First-principles data

Crystal, Symmetry, System, Method, Remark, Ionisation energy I at the semilocal level [eV], Semilocal EA [eV], lab value
BiNb6O10(AsO4)5, P-4, (001) slab, r2SCAN+rVV10, -, 9.61, 7.78, -
HgCdAs4O12, C2/m, (011) slab, r2SCAN+rVV10, about 0.3 eV less on a face of like energy, 7.87, 6.00, -
WMoN4H4, P-6m2, (0001) surface, r2SCAN+rVV10, -, 2.82, 1.00, -
Ta2MoO8, Cmcm, (100) slab, r2SCAN+rVV10, a learned potential puts a cut that couldn't be used 0.07 J/m² lower; the crystal distorts in a learned potential, 7.32, 5.66, -
Na2ThBr4Cl2, P42/mnm, (001) surface, r2SCAN+rVV10, -, 7.05, 2.68, -
beta-tellurium(VI) oxide, -, (21-31) slab, r2SCAN+rVV10, about 2.5 eV more on a face of like energy, 7.69, 5.61, -
BaTe (barium monotelluride), Cmcm, (010) slab, r2SCAN+rVV10, the crystal distorts in a learned potential, 4.09, 2.58, "BaTe (cubic, Fm-3m): ionisation energy 4.8 eV (298 K, photoelectric threshold), electron affinity 1.43 eV (298 K)"
CaP2O6 (calcium metaphosphate), C2/c, (110) slab, r2SCAN+rVV10, -, 7.26, 0.80, -